rev-vdW-DF2//r²SCAN+rVV10 gives the reaction O-H* + MoCp2H2 → O-MoH(C5H5)2* + H2 (MoCp2H2 = bis(cyclopentadienyl)dihydridomolybdenum) on amorphous Al₂O₃ with 7.2 OH/nm² (1.11 nm² cell) (remark: r2SCAN+rVV10 missed its lab check on barriers; one patch of a glass that a learned potential made; the slab has a lower form) a reaction barrier from the adsorbed state of 2.43 eV and a TS energy relative to separated reactants of 1.43 eV.
r²SCAN+rVV10 gives the ligand transfer F* + GaCl3 → Cl* + GaFCl2, which hands Cl to a top Hf atom (originally bonded to 5 F and 3 O) on fluorinated (1̄11) facet of m-HfO₂ carrying 18.3 F per square nanometre (1.31 nm² cell) (remark: other bonds change too; the starting site has a lower form; the surface is metastable, as it has a lower form) a ΔZPE of activation from the adsorbed state of -0.01 eV, a zero-point vibrational energy correction to the TS energy, with separated reactants as the zero of energy of 0.02 eV and a zero-point energy correction to the reaction energy, from separated reactants to separated products of -0.01 eV.
PBE0-D3(BJ)//ωB97X-D3(BJ) gives the gas-phase dissociation InMe2(OH) → InMe(OH) + CH3 (remark: not checked against measurements) a D_0 of 2.52 eV.
r²SCAN on HSE06 geometries predicts that W incorporated on the Si sublattice (WSi) in 4H-silicon carbide (4H polytype, charge +1, spin 1/2, on the quasi-cubic site of Si, about Cs symmetry, nucleus: Si with 4 C at 1.87 to 1.90 Å, 3.14 Å from the atom with the most spin, mean of 2 alike) (remark: the isotropic part lacks core polarization) has a ²⁹Si isotropic hyperfine coupling constant of -18.9 MHz and a ²⁹Si dipolar hyperfine coupling T (A∥ = a_iso + 2T) of -1.35 MHz.
LDA on r²SCAN geometries predicts that the coherent twin interface on the (112) plane in niobium in #229 (after sliding sideways from the ideal structure, under 3% compressive strain along the plane's normal, counting the work against that constant stress) (remark: not checked against measurements) has a fault energy per unit area of 299 mJ/m².
rev-vdW-DF2//r²SCAN+rVV10 predicts that the etch step HF(g) → F (on 1 Ti) + H (on 1 Si) (HF breaking its H-F bond) on bare C54-TiSi2(001) (1.57 nm² cell) (remark: not checked against measurements; the surface is metastable, as it has a lower form) has a binding energy of the reactant on the surface before reaction (negative if bound) of -0.63 eV and a reaction energy from the separated reactants to the product of -2.04 eV.
LAK on r²SCAN geometries predicts that an O atom (bonded to 1 In and 3 Zn; 2.68 Å from the defect) at an O vacancy holding two H (charge 0; as two H on metals; the missing O was bonded to 3 In and 1 Zn; nearest metals Zn at 1.9 Å, In at 2.1 Å, In at 2.2 Å, In at 2.7 Å and Zn at 3.2 Å) in amorphous In-Zn oxide (In:Zn = 1:1) (remark: such values missed their lab check; a learned potential made the glass) has a ¹⁷O quadrupolar coupling constant C_Q of -1.45 MHz.
PBE0-D3(BJ)//ωB97X-D3(BJ) gives the gas-phase dissociative electron attachment e⁻ + Li(O2CH) → Li⁻ + O2CH (remark: not checked against measurements) a thermodynamic threshold energy at 0 K of 4.56 eV.
HISS gives a substitutional nitrogen impurity (N_O) in amorphous In-Ga-Zn-O of composition In:Ga:Zn = 2:3:1 (at an O site originally bonded to Ga at 1.83 Å, Ga at 1.87 Å, In at 2.16 Å, Fermi level at the conduction band minimum, against ½N2 and ½O2) (remark: a learned potential made the glass; not checked against measurements, and a related check on crystals missed; a single hole may be bound too weakly; one site in one model) a defect formation energy, q = 0 of 5.02 eV.
r2SCAN predicts that a Ga atom (bonded to 4 O at 1.81 to 1.91 Å) in amorphous gallium zinc oxide with an atomic Ga:Zn ratio of 1:5 (defect-free, quenched sample 1) (remark: such values missed their lab check; a learned potential made the glass) has a ⁷¹Ga quadrupolar coupling constant C_Q of 14.4 MHz and an asymmetry parameter η of the electric field gradient tensor of 0.25.
ωB97X-D3(BJ) predicts that gaseous VO(OH)2⁺ (singlet, cation of: dihydroxooxovanadium) has a minimum V–O distance between central atom and ligand of 1.521 Å, a max. central atom-ligand distance d(V-O) of 1.704 Å, an O-V-O bond angle (min.) of 112 degrees and a largest angle subtended at V by two O atoms of 114 degrees.
DD-PBE0 on HSE06 geometries predicts that the Sn-C pair (Sn_Si–Cᵢ) in diamond cubic silicon in #227 (charge -1, spin 1/2, about Cs symmetry, nucleus: Si with 4 Si at 2.33 to 2.36 Å, 3.72 Å from the atom with the most spin, mean of 2 alike) (remark: probably depends on the cell's size; the isotropic part lacks core polarization) has a ²⁹Si isotropic hyperfine coupling constant of -17.5 MHz and a ²⁹Si dipolar hyperfine coupling T (A∥ = a_iso + 2T) of -2.47 MHz.
r²SCAN+rVV10 gives polar orthorhombic (Pca21) ZrO₂ with Al on 6.25% of the cation sites and compensating vacancies on 1.56% of the O sites (clamped to the polar phase's (001) plane at -3% biaxial strain, in its own lowest orientation, one quasi-random Zr30Al2O63 cell) a unit-cell volume per cation site of 33.14 Å³ and an in-plane film stress, averaged over the two in-plane directions (tensile > 0) of -4.7 GPa.
a mean-field microkinetic model on r²SCAN+rVV10//rev-vdW-DF2 (worse than guessing on published processes) predicts that thermal ALD of CuAl2 on Al-terminated θ-CuAl2(001) from Cu(dmap)2, then Al(N(CH3)2)3, then H2 (doses: 10 Pa for 2 s then 100 Pa for 10 s then 100 Pa for 10 s, with 5 s purges, dmap: 1-dimethylamino-2-propoxide) (remark: this model missed its lab check; the precursor already loosens a ligand as it lands; the model has no sink for the precursor's carbon, so any that stays limits growth; saturation is unsure, as dense layers rebuild the surface; no growth of CuAl2; that may be false, as this functional puts deposition too far uphill) has a net number of Al atoms deposited per unit area per cycle at 100 °C of 0.00 atoms/nm² and a net number of Cu atoms deposited per unit area per cycle at 100 °C of 0.00 atoms/nm².
r²SCAN+rVV10//rev-vdW-DF2 predicts that Ta(CH₃)₂Cl₂* → Ta(CH₃)₂Cl* + Cl* on the Si-terminated TaSi₂(101̄2) surface (remark: this method puts whole depositions too far uphill; the surface itself rearranges) has a ΔE of reaction with adsorbates at infinite separation of -0.76 eV.
optB88-vdW on rev-vdW-DF2 geometries gives an ordered monolayer of the thiol C12H10S (R-SH → RS* + ½ H2, R = biphenyl-4-yl) on clean Cu(111) single-crystal surface (remark: not checked against measurements; without the metal adatoms that real thiolates bind; a small difference, which magnifies errors) a differential reaction energy per molecule from 3.64 to 4.55 molecules/nm² (negative = favorable) of -1.5 eV and a differential reaction energy per molecule from 4.55 to 5.21 molecules/nm² (negative = favorable) of 1.4 eV.
HSE06 on r²SCAN+rVV10 geometries predicts that Mg in place of Al paired with a vacancy of N at the 180° domain wall on (10-10) in wurtzite AlN (the zigzag inversion boundary IDB*, charge +2, defect at (0.333, 0.667, 0) and (0.333, 0.667, -0.5) of the non-polar parent's cell, one defect per 93 Å² of wall) (remark: not checked against measurements; uncorrected for its images' field, which can attract the wall) has a defect–domain-wall binding energy (positive = attractive) of 0.467 eV and a magnitude of ΔE between the domains on either side of the wall of 0.268 eV.
scalar-relativistic r²SCAN predicts that an isolated system of one neutral cesium atom and one neutral lanthanum atom (lowest electronic state found, relative to the separate atoms) (remark: not checked against measurements) has a V(r = 0.8 Å) of 802.4 eV, a V(r = 0.9 Å) of 517.4 eV, a V(r = 1 Å) of 345.4 eV and a V(r = 1.1 Å) of 239.9 eV.
ωB97M-V/SMD//B3LYP-D4 with no outer waters and a literature proton hydration energy predicts that the aqueous equilibrium [In(C4H5O6)(H2O)5]²⁺ ⇌ [In(C4H4O6)(H2O)4]⁺ + H2O + H⁺ (ligand, in any protonation state: L-tartrate) (remark: this method missed its lab check; the method's mean absolute error on like measurements is 4.1 log units) has a negative base-10 logarithm of the acid dissociation constant at 25 °C of -2.6 and a ΔrG⦵(25 °C) of -14.7 kJ mol⁻¹.
a collision-limit estimate on ωB97M-V//PBE0-D3(BJ) gives the gas-phase reaction BMe2(StBu) → BMe2 + StBu (remark: not checked against measurements) a log₁₀ of the upper-bound high-pressure-limit rate coefficient in s⁻¹ at 200 °C of -29.1, a log₁₀ of the upper-bound high-pressure-limit rate coefficient in s⁻¹ at 300 °C of -20.5 and a log₁₀ of the upper-bound high-pressure-limit rate coefficient in s⁻¹ at 400 °C of -14.6.
r2SCAN gives Cu₂LiP₂Y in #164 (r2SCAN structure) an areal ballistic conductance for transport normal to the (0001) plane of 0.0879 ×10¹⁵ S/m², an areal ballistic conductance for transport normal to the (101̄0) plane of 0.0817 ×10¹⁵ S/m², an areal ballistic conductance for transport normal to the (112̄0) plane of 0.0811 ×10¹⁵ S/m² and an areal ballistic conductance for transport normal to the (101̄1) plane of 0.0810 ×10¹⁵ S/m².
RPBE gives Co3Ga surface alloy on Co(0001), confined to the top layer (remark: the added element's arrangement is assumed) a surface d-band centre of Co, referenced to the Fermi energy of -1.43 eV.
r²SCAN+rVV10 predicts that Sc on free-standing 1L h-BN with a single-ring hexavacancy (remark: this method missed its lab check) has a binding energy at the global-minimum site with respect to the free atom, positive if bound of 7.32 eV, an energy of the Sc atom at its global minimum site, bulk Sc as reference of -3.12 eV and a ΔE at the most stable site, relative to an adatom on the defect-free sheet of -6.67 eV.
optB88-vdW//rev-vdW-DF2 gives Si₂Cl₆ on CoSi₂(111) with Si termination and an Co precoverage of 2.7 per nm² (1.12 nm² cell) (remark: the same calculation in rev-vdW-DF2 missed its lab check on clean surfaces; it binds differently on the clean surface) a shift in adsorption energy vs. the clean surface (positive if weaker) of -0.49 eV.